CSiY₃ (No. 221) was studied in LDA, where its electronic DOS in a window of about ±0.2 eV centered on the Fermi energy equals 0.422 states/eV per atom.